Simulation summary

According to r²SCAN+rVV10, HfCp2Cl2 adsorbed on bare β-Mo2N(001) (undissociated, 0.69 molecules/nm²) (remark: the surface is metastable, as it has a lower form; at best metastable, as a reacted form is lower in r2SCAN+rVV10) has a largest change in C-H bond length on adsorption of 0.039 Å.